Task: estimate the r²SCAN result for β-Ga2O3 (C2/m) with Mn on 8.33% of the Ga sites (3.2×10²¹ cm⁻³) (periodic array of neutral dopants, site beside 6 O, at the undoped r2SCAN lattice, second-lowest competing form, site symmetry m) (remark: not checked against measurements).
Answer: energy relative to the preferred form with site symmetry m 0.57 eV, mean bond distance between the manganese atom and its first neighbours 1.973 Å, d_min(Mn–NN) 1.912 Å, maximum Mn–ligand bond length 2.037 Å, Mn off-center displacement 0.06 Å and magnetic moment per dopant atom 2 μB

Q: What does r²SCAN give for 4H-SiC (P63mc) with Mn on 6.25% of the C sites (3.0×10²¹ cm⁻³) (periodic array of neutral dopants, site beside 4 Si (hexagonal), at the undoped r2SCAN lattice, a competing form, site symmetry 3m) (remark: not checked against measurements)?
A: The energy relative to the preferred form with site symmetry m is 0.25 eV, the mean bond distance between the manganese atom and its first neighbours is 2.312 Å, the d_min(Mn–NN) is 2.067 Å, the maximum Mn–ligand bond length is 3.049 Å, the Mn off-center displacement is 1.29 Å and the magnetic moment per dopant atom is 1 μB.